Crystal, Space group, Case, Functional, Remark, Result
Fe6Co, R-3, "(11-20) surface, 10.5 Å film", LDA, -, density of states within about 0.2 eV of the Fermi energy 1.074 states/eV per atom; spin polarization near E_F -6.22 %; largest local spin magnetic moment μ_spin 2.812 μB
TaNb2W3, P4/mmm, "(101) surface, 12.2 Å film", r²SCAN, -, density of states within about 0.2 eV of the Fermi energy 0.854 states/eV per atom
TaPd2Cu, I4/mmm, -, BLYP, -, density of states within about 0.2 eV of the Fermi energy 0.541 states/eV per atom; Fermi velocity averaged over the Fermi surface 2.753 10⁵ m/s
Al4Ti2Hf, I4/mmm, "(101) facet, d_slab = 12.4 Å", LDA, -, density of states within about 0.2 eV of the Fermi energy 0.941 states/eV per atom
Ti2VSn, -, "(110) film, about 12 Å thick (on the ordered crystal's own axes)", HSE, "doubtful: a missing or small moment may come from starting with too little spin, or none", density of states within about 0.2 eV of the Fermi energy 0.699 states/eV per atom
In3Ag3Mg, -, "slab model of the (0001) surface, ~11 Å thick, indexed on the ordered crystal's axes", LDA, doubtful, density of states within about 0.2 eV of the Fermi energy 0.362 states/eV per atom
AgAuSr, P-6m2, "(11-20) facet, d_slab = 4.7 Å", GGA-PBEsol, -, density of states within about 0.2 eV of the Fermi energy 0.475 states/eV per atom
RhIr5, Amm2, "(110) facet, d_slab = 3.5 Å", BLYP, -, density of states within about 0.2 eV of the Fermi energy 1.532 states/eV per atom
Cu5Rh, P4/mmm, "(110) facet, d_slab = 7.3 Å", HSE, doubtful, density of states within about 0.2 eV of the Fermi energy 0.366 states/eV per atom
Al7Ag2, P-31m, "(11-20) facet, d_slab = 7.6 Å", GGA-PBEsol, -, density of states within about 0.2 eV of the Fermi energy 0.394 states/eV per atom
In3Pd4Mg2, P-3m1, "(11-20) facet, d_slab = 4.5 Å", GGA-PBEsol, doubtful, density of states within about 0.2 eV of the Fermi energy 0.482 states/eV per atom
Ba2Y2Bi2S, I4/mmm, -, r2SCAN+SOC, -, density of states within about 0.2 eV of the Fermi energy 0.981 states/eV per atom
CoRu2, P-3m1, "(0001) facet, d_slab = 18.9 Å", LDA, -, density of states within about 0.2 eV of the Fermi energy 1.440 states/eV per atom; spin polarization near E_F -1.31 %; largest local spin magnetic moment μ_spin 0.649 μB
FeSc2Mg, P4/mmm, "(110) facet, d_slab = 4.4 Å", r2SCAN+SOC, -, density of states within about 0.2 eV of the Fermi energy 1.173 states/eV per atom; largest local spin magnetic moment μ_spin 2.444 μB; maximum on-site orbital magnetic moment (absolute value) 0.039 μB
PtRh8, -, "slab model of the (110) surface, around 11 Å thick, {100} surface in the parent cubic setting", GGA-PBEsol, -, density of states within about 0.2 eV of the Fermi energy 1.482 states/eV per atom
Ga2Ag2Ca, P4/nmm, -, GGA-PBEsol, -, density of states within about 0.2 eV of the Fermi energy 0.451 states/eV per atom
Ca2PtAu, P4/mmm, "(110) surface, 9.9 Å film", HSE03, doubtful, density of states within about 0.2 eV of the Fermi energy 0.401 states/eV per atom
A15 Fe, -, "(001) facet, d_slab = 7.2 Å", r2SCAN+rVV10, -, density of states within about 0.2 eV of the Fermi energy 0.733 states/eV per atom; spin polarization near E_F -67.65 %; largest local spin magnetic moment μ_spin 3.099 μB
Nb2MoSe6, C2/m, -, HSE06+D3(BJ), "doubtful: the k-mesh, or the interpolation on it, may be too coarse", density of states within about 0.2 eV of the Fermi energy 0.196 states/eV per atom
CdSb2, P-3m1, -, r²SCAN, -, density of states within about 0.2 eV of the Fermi energy 0.407 states/eV per atom
MgLa2, Cmcm, "(100) surface, 7.6 Å film", GGA-PBEsol, -, density of states within about 0.2 eV of the Fermi energy 1.288 states/eV per atom
Al4ScY3, P4/mmm, "(110) facet, d_slab = 4.9 Å", r²SCAN, -, density of states within about 0.2 eV of the Fermi energy 0.677 states/eV per atom
SnAu2BaSb, I-4m2, "(100) facet, d_slab = 9.4 Å", LDA, -, density of states within about 0.2 eV of the Fermi energy 0.526 states/eV per atom
InZnPt, F-43m, "(110) facet, d_slab = 6.5 Å", r2SCAN+SOC, -, density of states within about 0.2 eV of the Fermi energy 0.463 states/eV per atom